formula; space group; functional; result
Ba3Ga2ZrO8; P-3m1; DFT (r2SCAN); "mean Bader basin volume (Ba) 23.6 Å³; mean Bader basin volume (Ga) 8.8 Å³; mean Bader basin volume (Zr) 9.8 Å³; mean Bader basin volume (O) 15.2 Å³"
Au1 Mg3 Pt2 Y3; P-62m; DFT (r2SCAN); "mean Bader basin volume (Y) 16.5 Å³; mean Bader basin volume (Mg) 7.4 Å³; mean Bader basin volume (Pt) 39.5 Å³; mean Bader basin volume (Au) 43.9 Å³"
Fe2 La1 Ni3; P6/mmm; DFT (r2SCAN); "mean Bader basin volume (La) 20.1 Å³; mean Bader basin volume (Fe) 12.7 Å³; mean Bader basin volume (Ni) 14.6 Å³"
Ba1 Si2 Sr2 Zn2; R-3m; r²SCAN+rVV10; "mean Bader basin volume (Ba) 28.3 Å³; mean Bader basin volume (Sr) 30.7 Å³; mean Bader basin volume (Zn) 21.9 Å³; mean Bader basin volume (Si) 31.2 Å³"
Ba2Sc2O5; C2/c; DFT (r2SCAN); "mean Bader basin volume (Ba) 24.9 Å³; mean Bader basin volume (Sc) 10.0 Å³; mean Bader basin volume (O) 17.8 Å³"
Dy3 O7 Ta1; C2221; DFT (r2SCAN); "mean Bader basin volume (Dy) 13.5 Å³; mean Bader basin volume (Ta) 8.9 Å³; mean Bader basin volume (O) 13.8 Å³"
ordered Mg1.5Zn0.5Ag; P4/mmm; DFT (r2SCAN); "mean Bader basin volume (Mg) 6.3 Å³; mean Bader basin volume (Ag) 29.9 Å³; mean Bader basin volume (Zn) 28.1 Å³"
Pr2 Zn17; P63/mmc; DFT (r2SCAN); "mean Bader basin volume (Pr) 21.0 Å³; mean Bader basin volume (Zn) 15.4 Å³"
La2Ni2Al; Cmmm; DFT (r2SCAN); "mean Bader basin volume (La) 22.8 Å³; mean Bader basin volume (Ni) 19.0 Å³; mean Bader basin volume (Al) 25.3 Å³"
Ca1 Ga1 Ni2; R-3m; DFT (r2SCAN); "mean Bader basin volume (Ca) 15.0 Å³; mean Bader basin volume (Ni) 18.4 Å³; mean Bader basin volume (Ga) 19.5 Å³"
TlSe-type InGaSe2; I4/mcm; r²SCAN+rVV10; "mean Bader basin volume (In) 25.4 Å³; mean Bader basin volume (Ga) 13.8 Å³; mean Bader basin volume (Se) 30.6 Å³"
CaRh2Al; P4/mmm; DFT (r2SCAN); "mean Bader basin volume (Ca) 12.2 Å³; mean Bader basin volume (Rh) 23.2 Å³; mean Bader basin volume (Al) 6.1 Å³"